First-principles data

Compound & System & Functional & Remark & Result \\
\hline
interstitial H at the RuAl(110)/Ti-terminated TiN(111) interface & interfacial solute density of one atom per 1.64 nm², 13:21 surface cells in coincidence at 11.3°, TiN side strained by 1.7% and -1.2% & DFT-PBEsol & the same calculation in r2SCAN missed its lab check; an idealized interface, with no sites tried inside the TiN; the conductor would break within itself first & Rice-Wang change in the work of separation per solute atom (negative if embrittling) (solute on the RuAl fracture surface) -0.45 eV \\
Ru segregant at the O-terminated Ir(111)/SiO2(0001) coincidence interface (SiO2 as α-quartz) & interfacial solute density of one atom per 0.83 nm², 13:4 surface cells in coincidence at 13.9°, SiO2 side strained by -0.4% and -0.4% & DFT-r2SCAN & this method missed its lab check; an idealized interface, with no sites tried inside the SiO2; the partner has distorted; the fracture surfaces are metastable; the bare oxygen-rich face may have a lower form & Rice-Wang change in the work of separation per solute atom (negative if embrittling) (solute on the Ir fracture surface) 0.28 eV; change in the work of separation per area (solute on the Ir fracture surface) 0.05 J/m² \\
Al solute atom in the Σ9 (114)/[1-10] symmetric tilt GB of face-centred cubic Ir & 1.25 nm² per solute atom & DFT-PBEsol & only its sign in r2SCAN was checked against measurements; the parted cell's thin grains changed as it relaxed & Rice-Wang change in the work of separation per solute atom (negative if embrittling) (solute left where the cleavage finds it) -0.31 eV \\
interfacial Si at coincident Mo(110)/w-AlN(000-1) (N-terminated) & interfacial solute density of one atom per 0.84 nm², 6:5 surface cells in coincidence at 19.5°, AlN side strained by 1.4% and -0.6% & RPBE & the same calculation in r2SCAN missed its lab check; an idealized interface, with no sites tried inside the AlN; includes a transfer of charge that parted faces wouldn't have & Rice-Wang change in the work of separation per solute atom (negative if embrittling) (solute on the AlN fracture surface) -2.80 eV \\
interstitial N at the Σ5 (310)[001] symmetric tilt grain boundary in CsCl-type IrAl & one solute atom per 0.85 nm² & DFT-PBEsol & not checked against measurements & Rice-Wang change in the work of separation per solute atom (negative if embrittling) (solute left where the cleavage finds it) 0.19 eV \\
Ru_Si at the (011) twin boundary in C54 TiSi2 & one solute per 1.13 nm² of boundary, lattice parameters ordered a < b < c & RPBE & not checked against measurements; the fracture surfaces are metastable & Rice-Wang change in the work of separation per solute atom (negative if embrittling) (solute at its most stable site on either fracture surface) -0.77 eV \\
F segregated to the coincidence interface between Mo(110) and Si-terminated 3C-SiC(111) & interfacial solute density of one atom per 0.84 nm², 6:5 surface cells in coincidence at 19.5°, SiC side strained by 2.3% and 0.2% & RPBE & the same calculation in r2SCAN missed its lab check; an idealized interface, with no sites tried inside the SiC & Rice-Wang change in the work of separation per solute atom (negative if embrittling) (solute on the Mo fracture surface) -3.40 eV \\
N at the Σ9 (114)[1-10] symmetric tilt grain boundary in bcc Mo & one solute atom per 0.84 nm² & DFT-r2SCAN & only its sign was checked against measurements & Rice-Wang change in the work of separation per solute atom (negative if embrittling) (solute left where the cleavage finds it) -0.02 eV; change in the work of separation per area (solute left where the cleavage finds it) 0.00 J/m² \\
W segregant at the Ta-terminated Mo(110)/WC-type TaN(0001) coincidence interface & interfacial solute density of one atom per 1.05 nm², 15:14 surface cells in coincidence at 0.4°, TaN side strained by 1.4% and -0.7% & RPBE & the same calculation in r2SCAN missed its lab check; an idealized interface, with no sites tried inside the TaN & Rice-Wang change in the work of separation per solute atom (negative if embrittling) (solute on the Mo fracture surface) 0.02 eV \\
Cl at the coincidence interface of Cu(111) with C-terminated 3C-SiC(-1-1-1) & one solute atom per 0.72 nm², matched at 13:9 surface cells, rotated by 13.9°, SiC strained by -1.4% and -1.4% & DFT-PBEsol & the same calculation in r2SCAN missed its lab check; an idealized interface, with no sites tried inside the SiC; includes a transfer of charge that parted faces wouldn't have & Rice-Wang change in the work of separation per solute atom (negative if embrittling) (solute on the SiC fracture surface) -2.97 eV \\
W substituting for Al at the (112)[1-10] symmetric tilt grain boundary in θ-CuAl2 & one solute atom per 0.83 nm² & RPBE & not checked against measurements; the fracture surfaces are metastable & Rice-Wang change in the work of separation per solute atom (negative if embrittling) (solute left where the cleavage finds it) 1.37 eV \\
interstitial F at a Σ5 (310)[001] symmetric tilt grain boundary in C1-structured CoSi2 & 0.89 nm² per solute atom & RPBE & not checked against measurements; the fracture surfaces are metastable; the host has moments that may be an artifact & Rice-Wang change in the work of separation per solute atom (negative if embrittling) (solute at its most stable site on either fracture surface) -2.30 eV \\
Pb at the Σ9 (221)[1-10] symmetric tilt grain boundary in fcc Au & one solute atom per 0.77 nm² & DFT-r2SCAN & only its sign was checked against measurements & Rice-Wang change in the work of separation per solute atom (negative if embrittling) (solute left where the cleavage finds it) -0.71 eV; change in the work of separation per area (solute left where the cleavage finds it) -0.15 J/m² \\
Zn at the coincidence interface of Cu(111) with β-Si3N4(0001) & one solute atom per 0.50 nm², matched at 9:1 surface cells, rotated by 0°, Si3N4 strained by -0.3% and -0.3% & DFT-PBEsol & the same calculation in r2SCAN missed its lab check; an idealized interface, with no sites tried inside the Si3N4; the conductor would break within itself first; the fracture surfaces are metastable; includes a transfer of charge that parted faces wouldn't have & Rice-Wang change in the work of separation per solute atom (negative if embrittling) (solute on the Si3N4 fracture surface) 0.22 eV \\
Cl-for-Al substitution at the Σ5 (310)[001] symmetric tilt grain boundary in RuAl of CsCl type & 0.84 nm² per solute atom & DFT-r2SCAN & not checked against measurements & Rice-Wang change in the work of separation per solute atom (negative if embrittling) (solute at its most stable site on either fracture surface) -2.89 eV; change in the work of separation per area (solute at its most stable site on either fracture surface) -0.55 J/m²; free-surface segregation energy from a substitutional site in bulk RuAl (negative if bound) (solute at its most stable site on either fracture surface) -4.72 eV \\
O at the coincidence-site interface formed by joining Mo(110) to Ti(0001) & solute coverage 1 atom per 1.05 nm², 15:14 coincidence cell, 0.4° rotation, Ti strained 1.4% and -0.6% & DFT-r2SCAN & this method missed its lab check; an idealized interface, with no sites tried inside the Ti; the partner has distorted; a lower, rearranged form isn't counted; the host has moments that may be an artifact & Rice-Wang change in the work of separation per solute atom (negative if embrittling) (solute on the Mo fracture surface) 0.65 eV; change in the work of separation per area (solute on the Mo fracture surface) 0.10 J/m² \\